DFT results

Hf3VAlSi3 (Pm), +1.2% uniaxial strain along [010] by PET-OMat-S (machine-learned potential) => average volume per atom 16.7 A^3/atom
C8Si7Sn (#156), applied [0001]–[1-100] shear of +1.5% by GFN1-xTB (tight binding) => energy relative to the unstrained structure 0.805 meV per atom, shear stress 1.493 GPa
Mg3S7SeZn5 (#156) by HSE06@PBE => calculated minimum direct band gap 2.840 eV
ZrSnO4 (C2), +0.5% biaxial strain in the (001) plane by LDA => calculated bandgap 2.53 eV
4H-SZn (#186), initial space group P63mc by Stillinger-Weber (force field) => G_VRH 22.28 GPa, Young's modulus E in the Hill approximation 61.14 GPa, energy relative to the R3m phase 0.00 meV per atom [expt.: SZn (phase not stated): shear modulus 33 GPa (ceramic, 293 K, polycrystal average computed from measured single-crystal data); SZn (zinc blende, F-43m): Young's modulus 74.5 GPa]
Ga3P2Bi (I-4m2) by PBE => bulk modulus 57 GPa
ferroselite (FeSe2) by GW (G0W0 from PBE) (remark: doubtful) => calculated minimum direct band gap 0.818 eV
TlSbPF (R3m), -1.5% uniaxial strain along [1-100] by LDA (remark: doubtful: it relaxed to a cell whose proportions differ from the given one's by over 8%) => average volume per atom 21.5 A^3/atom
WMo3S8 (tungsten molybdenum sulfide) (#187), ε_biax = -2.4% in the (0001) plane by rVV10 (remark: without LO-TO splitting) => highest phonon wavenumber at q = 0 (without LO–TO splitting) 456 cm-1
Sn3Se4S2, sheet, +1% uniaxial strain in its plane, at right angles to a shortest lattice vector by r²SCAN => unit-cell parameter a 6.530 Å, b-axis lattice constant 11.45 Å, average nearest-neighbor distance 2.639 Å, distance between the outermost atomic planes 3.170 Å, smallest first-neighbour distance of sulfur 2.592 Å, d_max from S to its first coordination shell 2.597 Å
CuO (copper oxide), 2D slab by HSE06 (remark: doubtful: this k-mesh is coarse for a metal) => vacuum work function 4.92 eV
MgCdZn2S4 (magnesium cadmium zinc sulfide) (#156), (0001)-plane biaxial strain: +1.5%, cell clamped out of plane by r²SCAN => average nearest-neighbor distance 2.396 Å, smallest first-neighbour distance of magnesium 2.445 Å, d_max from Mg to its first coordination shell 2.472 Å
calcite-type BO3Sc (#167) by GW (G0W0 from PBE) => calculated bandgap 6.93 eV
cubic diamond (C), (001)-plane biaxial strain: +3%, cell clamped out of plane by AIREBO (force field) => energy relative to the unstrained structure 35.59 meV per atom, ⟨σ_∥⟩ (tension positive) 31.25 GPa
Al2SSe (#160) by PBE+D3 => average volume per atom 23.5 A^3/atom
CGa2Mn6N (#123) by PBE => unit-cell parameter a 3.791 Å, c-axis length 7.581 Å, density 7.546 g/cm³, average nearest-neighbor distance 2.045 Å, smallest first-neighbour distance of manganese 1.879 Å, d_max from Mn to its first coordination shell 1.911 Å